| formula | case | theory | remark | result |
|---|---|---|---|---|
| N vacancy with added 2 H near the interface of pseudomorphic Al0.25Ga0.75N on GaN(0001) | 1.6 Å into the GaN from interface 1, the Ga face, (0001), of GaN against Al0.25Ga0.75N | HISS | one site in one model; not checked against measurements | binding energy (positive if bound) relative to 2 free H atoms (charge +1 before and after) 4.41 eV; binding energy (positive if bound) relative to 2 free H atoms (charge 0 before and after) 4.10 eV; binding energy (positive if bound) relative to 2 free H atoms (charge -1 before and after) 4.05 eV; binding energy (positive if bound) relative to 2 free H atoms (Fermi level at mid-gap of GaN) 4.41 eV; binding energy (positive if bound) relative to 2 free H atoms (Fermi level at the CBM of GaN) 4.05 eV |
| an N vacancy with added 2 H near the interface of Si3N4 on Si(001) | 0.3 Å into the amorphous Si3N4 from interface 1 | HSE06 | one site in one model; the defect moves or rebonds away from this site; not checked against measurements | binding energy (positive if bound) relative to 2 free H atoms (charge -1 before and after) 6.72 eV; binding energy (positive if bound) relative to 2 free H atoms (Fermi level at mid-gap of Si) 7.67 eV; binding energy (positive if bound) relative to 2 free H atoms (Fermi level at the CBM of Si) 6.72 eV |
| O-deficient site (V_O) with 2 H added, close to the a-ZrO<sub>2</sub>/a-Al<sub>2</sub>O<sub>3</sub> interface | 0.1 Å into the amorphous Al2O3 from interface 1 | r2SCAN | one site in one model; not checked against measurements | binding energy (positive if bound) relative to 2 free H atoms (charge +1 before and after) 4.92 eV; binding energy (positive if bound) relative to 2 free H atoms (charge 0 before and after) 5.56 eV; binding energy (positive if bound) relative to 2 free H atoms (Fermi level at the CBM of amorphous ZrO2) 5.56 eV |